Simulation summary

[DFT (r2SCAN)] scheelite-type lanthanum orthoarsenate: electron effective mass m* = 1.10 m0
[r2SCAN+rVV10] C11H11CaNO7 (space group P-1): conduction-band density-of-states effective mass = 4.2 m0, effective DOS Nc (T = 300 K) = 2.1e+20 cm⁻³, gap to the next-higher conduction band = 0.30 eV, density of states effective mass of holes = 16 m0, effective density of states in the valence band at 300 K = 1.7e+21 cm⁻³, energy separation ΔE to the next valence band = 0.31 eV
[DFT (r2SCAN)] Ag-Au-In compound Ag8AuIn2 (space group C2/m): Ag 4d contribution to N(EF) in states per eV per Ag atom = 0.043, Au 5d contribution to N(EF) in states per eV per Au atom = 0.061, In 5s contribution to N(EF) in states per eV per In atom = 0.11, In 5p contribution to N(EF) in states per eV per In atom = 0.47
[DFT (r2SCAN)] ZnS2O7 (zinc pyrosulfate) (space group P-1): elastic stiffness constant C11 = 88.6 GPa, elastic stiffness constant C12 = 23.7 GPa, elastic stiffness constant C13 = 23.7 GPa, elastic stiffness constant C22 = 62.9 GPa, elastic stiffness constant C23 = 26.8 GPa, elastic stiffness constant C33 = 58.3 GPa
[DFT (r2SCAN)] CaCu3Al2 (space group P6/mmm): bulk modulus B = 92 GPa
[hybrid DFT (HSE06)] C24H10Cr2F4O10P2 (space group P-1): theoretical bandgap energy = 4.09 eV
[DFT (r2SCAN)] La-Cu-Au compound LaCu2Au10 (space group Fmmm): ε2 at 0.5 eV excluding the intraband (Drude) term = 109, ε2 at 0.75 eV excluding the intraband (Drude) term = 77, ε2 at 1 eV excluding the intraband (Drude) term = 49, ε2 at 1.25 eV excluding the intraband (Drude) term = 31, ε2 at 1.5 eV excluding the intraband (Drude) term = 21, ε2 at 2 eV excluding the intraband (Drude) term = 13
[DFT (r2SCAN)] calcium platinum tin antimonide Ca2Pt4Sn3Sb (space group P-4m2), 121Sb Mössbauer spectrum: chemical isomer shift of antimony with respect to InSb = 0.64 mm/s, antimony nuclear quadrupole coupling e²Qq = 5.49 mm/s, EFG Vzz (Sb) = -12.5 ×10²¹ V/m², ηQ(Sb) = 0.00
[r2SCAN+rVV10] Br2I2SeTl6 (space group C2/m): thallium 6s occupation number per atom = 1.8, occupied Tl 6s band center relative to the valence band maximum = -4.54 eV, thallium 6p occupation number per atom = 1.0, selenium 4p occupation number per atom = 4.5, occupied Se 4p band center relative to the valence band maximum = -1.52 eV, iodine 5p occupation number per atom = 5.2
[DFT (r2SCAN)] Ti-V compound Ti4V (space group P-1): enthalpy of formation = 0.07 eV per atom
[hybrid DFT (HSE06)] At6LiRb2Y (space group Fm-3m): theoretical bandgap energy = 3.38 eV
[DFT (r2SCAN)] Mn-Pt-Zn compound MnPt5Zn2 (space group I4/mmm): absolute value of the spin moment μS at the Mn site (SOC included) = 4.15 μ_B, absolute value of the spin moment μS at the Pt site (SOC included) = 0.09 μ_B
[r2SCAN+rVV10] AgGdSSe2Sr (space group Cmcm): conduction-band density-of-states effective mass = 0.82 m0, effective DOS Nc (T = 300 K) = 1.9e+19 cm⁻³, energy distance to the next-lowest conduction band with the same spin orientation = 0.19 eV, hole eff. mass = 0.88 m0, density of states effective mass of holes = 1.1 m0, effective density of states in the valence band at 300 K = 2.9e+19 cm⁻³
[DFT (r2SCAN)] manganese tungsten silicide Mn2WSi (space group Fm-3m): optical absorption per unit volume of a small spherical particle in water between 400 and 700 nm = 4.5 μm²/μm³, optical absorption per unit volume of a small spherical particle in water between 700 and 1350 nm = 0.59 μm²/μm³
[DFT (r2SCAN)] calcium gold zinc germanide Ca2AuZn4Ge3 (space group P-4m2): gold 5d occupation number per atom = 9.7, centre of gravity of the occupied Au 5d states with respect to the Fermi energy = -4.95 eV, zinc 3d occupation number per atom = 10, centre of gravity of the occupied Zn 3d states with respect to the Fermi energy = -7.78 eV, germanium 4s occupation number per atom = 1.7, centre of gravity of the occupied Ge 4s states with respect to the Fermi energy = -8.85 eV
[hybrid DFT (HSE06)] As2S6Sn3 (space group P-3): theoretical bandgap energy = 0.79 eV